Computed values

orthorhombic Cd1 O2 Zn1 (C222) by DFT (PBEsol) => lowest optical phonon at the zone centre (negative if imaginary) 71.36 cm⁻¹
monoclinic Cs1 Li2 Rb1 Se4 Sn1 (P2) by HSE06 hybrid DFT => theoretical smallest direct gap 2.909 eV